Calculated properties

Calculations on an F atom (bonded to Mo; F-Mo 1.86 Å) of intact adsorbed MoF6 on hydroxylated β-Ga2O3(010), with 5.8 terminal OH and 5.8 bridging OH per nm² (coverage 0.73 per nm²) with HSE06 ΔSCF on r2SCAN+rVV10 geometries (remark: its lab check passed, but had no case like this; at best metastable, as a reacted form is lower; a bond of the surface opens; less sure, as electrons probably drifted into a level that the hole pulls down) yield a F 1s binding energy (referenced to the vacuum level of the adsorbate-free surface, calibrated to one measured line) of 690.21 eV.